At the GFN1-xTB (tight binding) level, Al3PAs2 (space group Imm2) (6 GPa) (remark: without LO-TO splitting) shows an ω_max(Γ) of 463 cm^-1.
According to MACE-MPA-0 (machine-learned potential), TiNiCuGa (space group P4mm) has an average volume per atom of 13.5 Å^3/atom.